Calculated properties

rev-vdW-DF2//r2SCAN+rVV10 predicts that the reaction C2H5O* + H2O → EtOH + OH* at a full inhibitor layer of ethanol (bound by EtOH → C2H5O* + ½ H2; 5.4 per nm²) on clean Co(0001) (in-plane cell area 1.47 nm²) (remark: r2SCAN+rVV10 missed its lab check on layers' densities and losses) has an adsorbed-product state energy with respect to the isolated reactants of 0.16 eV, a reaction energy between isolated reactants and isolated products of 0.55 eV and an E_des of the gaseous product of 0.40 eV.
optB88-vdW//r2SCAN+rVV10 gives the reaction Hf(NMe2)4 → HfC8H24N4(H)* (in which the surface's O-H bond parts, with what it took from the surface in brackets; Hf(NMe2)4 = tetrakis(dimethylamido)hafnium) at a full inhibitor layer of FC6H4NH2 (bound by FC6H4NH2 + OH* → C6H5NF* + H2O; 3.3 per nm²), less one molecule per cell, on amorphous HfO2 with 6.7 OH per 100 Å² of surface (in-plane cell area 1.19 nm²) (remark: not checked against measurements; one patch of a glass that a learned potential made) an adsorbed-product state energy with respect to the isolated reactants of -1.75 eV.
ωB97M-V//r2SCAN+rVV10 predicts that the reaction Ge-H* + aniline → Ge-NHPh* + H2 on Ge(100)-(2×1), with one H on each dimer atom (1.28 nm² cell) (remark: not checked against measurements) has an adsorbed-product state energy with respect to the isolated reactants of -0.10 eV, a reaction energy between isolated reactants and isolated products of -0.04 eV and an E_des of the gaseous product of 0.07 eV.
optB88-vdW//r2SCAN+rVV10 gives the reaction Ru(dmbd)(CO)2* + H2 → RuH(CO)2(dmbd·H)* on hydroxylated monoclinic ZrO2(-111), with 4.5 bridging OH per nm², carrying the product of Ru(dmbd)(CO)3 → Ru(dmbd)(CO)2* + CO (in-plane cell area 1.33 nm²) (remark: not checked against measurements) an adsorbed-product state energy with respect to the isolated reactants of 0.50 eV.